Calculations on a (10-11)-oriented slab of Ba-Sr compound Ba2Sr7 (around 10 Å thick, {811} surface in the parent cubic setting, substitutional Eu on the outermost Sr sites) with DFT (PBEsol) yield a vacuum work function of 2.52 eV. Calculations on In substituting for Hg in HgZnO2 in I-42d (1 in 8) with r2SCAN meta-GGA yield a calculated energy of the lowest unoccupied state relative to the highest occupied state of 0.000 eV. With r2SCAN meta-GGA, we obtain for W substituting for In in φ-AgIn2 in I4/mcm (1 in 16) a lattice constant a of 6.882 Å, a length of lattice vector c of 5.613 Å, a mean distance between the dopant and its 15 nearest neighbours of 3.289 Å and a relative change in volume per atom of -1.626 %. Calculations on a neutral vanadium-on-Y antisite in scheelite-type YVO4 (simulation box of 24 atoms) with r2SCANh (remark: doubtful: differences from other cells or methods may come from unequal k-meshes, smearings or other settings) yield a largest local spin magnetic moment μ_spin of 1.629 μ_B.